First-principles data

| Formula | Case | Functional | Remark | Molecular adsorption energy (negative if bound) [eV] |
|---|---|---|---|---|
| amorphous Al$_{2}$O$_{3}$ surface bearing 7.2 OH groups per nm² | MoCl5 adsorbed on a full inhibitor layer of benzenethiol (bound by PhSH + OH* → C6H5S* + H2O; 2.7 per nm²), simulation cell cross-section 1.11 nm² | HSE06-D3(BJ)//r2SCAN+rVV10 | not checked against measurements; one patch of a glass that a learned potential made; the slab has a lower form | -1.84 |
| clean TiN(100) | RuO4 adsorbed on a full inhibitor layer of butylphosphonic acid (bound by BuPO3H2 → PC4H10O3* + ½ H2; 5.6 per nm²), less one molecule per cell,, simulation cell cross-section 1.78 nm² | r2SCAN+rVV10 | not checked against measurements; its electronic state is in doubt; the adsorbed precursor is ionized, so this holds only at about one per cell | -1.53 |